Calculated properties

With r2SCAN, we obtain for the (010) facet of LaAuS$_{2}$ (C2/m) (4.6 Å film) a theoretical smallest direct gap of 2.640 eV.
Calculations on the (001) surface of ScTiIr (Pnma) (7.7 Å film) with PBEsol yield a density of states within about 0.2 eV of the Fermi level of 1.161 states/eV per atom.
With HSE06, we obtain for neutral Zr on the Mg site ($\mathrm{Zr_{Mg}}$) in MgZrAuAg (F-43m) (32-atom cell, from the pure elements) (remark: doubtful: it includes the strain energy of another functional's geometry) a defect formation energy of 1.1 eV.
With vdW-DF2, we obtain for a neutral W-site vacancy ($\mathrm{V_{W}}$) in ZrTa$_{2}$WC$_{4}$ (I-4m2) (32-atom cell) a density of states within about 0.4 eV of the Fermi level of 0.314 states/eV per atom.
With rMS-RPBEl, we obtain for Sn substituting for Al (15-fold site) in Nb3CrAl2C2 (P3m1) (1 in 8) (remark: doubtful: it includes the strain energy of another functional's geometry) a substitution energy of 0.3 eV.
Calculations on ordered Ta$_{0.75}$Nb$_{0.25}$NO (C2) with HSE06 (remark: doubtful: it includes the strain energy of another functional's geometry) yield an energy of mixing from TaNO and NbNO in the I41md structure of 0.084 meV/atom.
Calculations on the (100) facet of Ti$_{2}$TaNi$_{2}$Al$_{5}$ (P4/mbm) (17.2 Å film) with BEEF-vdW yield a theoretical band gap of 0.0 eV.
Calculations on Cr substituting for Al (6-fold site) in delta-Al3Ni2 (P-3m1) (1 in 18) with mBEEF (remark: doubtful: it includes the strain energy of another functional's geometry) yield a substitution energy of 2.1 eV.
Calculations on the (11-20) surface of WB2 (R-3m) (7.5 Å film) with r2SCAN yield a density of states within about 0.2 eV of the Fermi level of 0.429 states/eV per atom.
Calculations on the (11-20) surface of HfTiN (P3m1) (12.4 Å film) with SOGGA yield a density of states within about 0.2 eV of the Fermi level of 0.796 states/eV per atom.
With r2SCAN, we obtain for ordered Mg$_{0.75}$Zn$_{0.25}$O (Imm2) a lattice constant a of 3.482 Å, a lattice constant b of 16.92 Å and a lattice constant c of 6.014 Å.
Calculations on the (010) facet of Ti$_{3}$C (Immm) (12.5 Å film) with PBEsol yield a density of states within about 0.2 eV of the Fermi level of 0.898 states/eV per atom.
Calculations on neutral Cu on the Rh site ($\mathrm{Cu_{Rh}}$) in Rh$_{2}$CuAl (P4/mmm) (32-atom cell) with BEEF-vdW yield a density of states within about 0.4 eV of the Fermi level of 0.772 states/eV per atom.
Calculations on Cr2CoGe (F-43m) with r2SCAN yield a net moment of 1.8 μB per atom.
With HSE06, we obtain for the (11-20) facet of SrSnO$_{3}$ (R-3c) (11.5 Å film) a surface energy of 1.2 J/m².
Calculations on the (001) facet of V$_{2}$Rh$_{3}$ (Immm) (20.6 Å film) with HSE06 (remark: doubtful: it includes the strain energy of another functional's geometry) yield a surface energy of 2.2 J/m².
Calculations on a neutral Te-site vacancy ($\mathrm{V_{Te}}$) (next to 3 Hg and 1 Zn) in HgZn$_{2}$STe$_{2}$ (P3m1) (24-atom cell) with r2SCAN yield a theoretical widest gap near the Fermi level of 0.299 eV and a theoretical gap between filled and empty levels of 0.299 eV.
With HSE06, we obtain for a neutral Ti-site vacancy ($\mathrm{V_{Ti}}$) in Fr$_{4}$TiSe$_{4}$ (I-42m) (36-atom cell) (remark: doubtful: the run may have ended in a false, metastable or unconverged electronic or spin state) a theoretical widest gap near the Fermi level of 1.383 eV and a theoretical gap between filled and empty levels of 0.000 eV.
Calculations on Zr$_{4}$NO (I4$_{1}$md) with PBEsol yield a volume of 16 Å³ per atom.
With HSE06, we obtain for a neutral native Ti interstitial ($\mathrm{Ti_{i}}$) in NbTi$_{3}$O$_{8}$ (Pmm2) (24-atom cell, from the pure elements) (remark: doubtful: it includes the strain energy of another functional's geometry) a defect formation energy of 1.8 eV.
Calculations on the (100) surface of Zr3N2 (Immm) (9.8 Å film) with PBEsol yield a theoretical band gap of 0.0 eV.
With r2SCAN+D3(BJ), we obtain for Sb substituting for Te (site 2 of 2) in Mo2SSe2Te (Cm) (1 in 4) a substitution energy of 1.3 eV.
Calculations on Ta$_{2}$CoSi$_{2}$ (Immm) with PBEsol (remark: doubtful: it relaxed to a cell whose proportions differ from the given one's by over 8%) yield a density of states within about 0.4 eV of the Fermi level of 0.568 states/eV per atom, a shear modulus (Hill average) of 142.3 GPa, a Young's modulus (Hill average) of 356.0 GPa, a Poisson's ratio (Hill average) of 0.251, a longitudinal speed of sound in a polycrystal of 6.088 km/s and a transverse speed of sound in a polycrystal of 3.511 km/s.
With r2SCAN+SOC, we obtain for a neutral H interstitial defect ($\mathrm{H_{i}}$) in HfZn$_{8}$ (I4/mmm) (27-atom cell, Hf-rich) (remark: doubtful: it includes the strain energy of another functional's geometry) a defect formation energy of 0.3 eV.